With r2SCAN with HSE06 band edges, we obtain for interstitial H in orthorhombic MgSiN2 (Pna21) (in the growth that favours it most) a formation energy with Fermi level at valence band top (charge +1) of -0.51 eV, a formation energy with Fermi level at valence band top (charge 0) of 3.66 eV and a formation energy with Fermi level at valence band top (charge -1) of 6.20 eV.